* Sn<sub>2</sub>Pb<sub>4</sub>S<sub>5</sub>Se (Pm, #6), Br-for-S substitution (site 1 of 5), 1 of 20 replaced: rVV10 (remark: doubtful) substitution energy -0.17 eV
* Cu<sub>2</sub>BeBr<sub>4</sub> (I-42m, #121), Te-for-Br substitution, 1 of 20 replaced: r2SCAN+rVV10 (remark: doubtful: it includes the strain energy of another functional's geometry) substitution energy 1.96 eV
* Al<sub>2</sub>Fe<sub>3</sub>Si<sub>3</sub> (P-1, #2), Ga-for-Al substitution (15-fold site), 1 of 8 replaced: PET-OMat-S (machine-learned potential) substitution energy 0.50 eV
* VHfF<sub>6</sub> (Fm-3m, #225), Cr-for-vanadium substitution, 1 of 4 replaced: r²SCAN substitution energy 1.55 eV
* In<sub>3</sub>La<sub>5</sub>O (Fmmm, #69), Ge-for-In substitution (9-fold site), 1 of 12 replaced: HSE substitution energy -0.62 eV
* Ir<sub>3</sub>Ca<sub>5</sub>O<sub>12</sub> (P-62m, #189), Pb-for-Ca substitution (6-fold site), 1 of 10 replaced: GGA-PBEsol substitution energy 3.80 eV
* chalcopyrite SnCdP<sub>2</sub> (I-42d, #122), Mo-for-Cd substitution, 1 of 8 replaced: HSE (remark: doubtful: it includes the strain energy of another functional's geometry) substitution energy 1.75 eV
* Se<sub>2</sub>S (P2<sub>1</sub>, #4), As-for-Se substitution (site 2 of 2), 1 of 24 replaced: PET-OMat-S+D3(BJ) (machine-learned potential) substitution energy 0.55 eV
* In<sub>2</sub>ZnMg<sub>6</sub> (P-62m, #189), Cd-for-Mg substitution (12-fold site), 1 of 18 replaced: r²SCAN substitution energy 0.14 eV
* alpha-GaAgO<sub>2</sub> (R-3m, #166), H-for-O substitution, 1 of 14 replaced: HSE (remark: doubtful: it includes the strain energy of another functional's geometry) substitution energy 4.14 eV
* RhV (P4/mmm, #123), Nb-for-Rh substitution, 1 of 16 replaced: GGA-PBEsol substitution energy 1.19 eV
* fluorite-type PtSn2 (Fm-3m), Sb substituting for Sn, 1 in 16: rev-vdW-DF2 (remark: doubtful: it includes the strain energy of another functional's geometry) substitution energy 0.40 eV
* delafossite AgInO2 (R-3m), Se substituting for In, 1 in 7: GGA-PBEsol substitution energy 3.88 eV
* chalcopyrite CuBS<sub>2</sub>, Pd-for-Cu substitution, 1 of 8 replaced: HSE (remark: doubtful: it includes the strain energy of another functional's geometry) substitution energy 0.83 eV
* InCuGeO<sub>4</sub> (Cc, #9), Cr-for-Ge substitution, 1 of 4 replaced: HSE (remark: doubtful: it includes the strain energy of another functional's geometry) substitution energy -0.19 eV
* Ag2CuPTe4 (I-4), Cd substituting for Ag (site 2 of 2), 1 in 8: GGA-PBEsol substitution energy -0.32 eV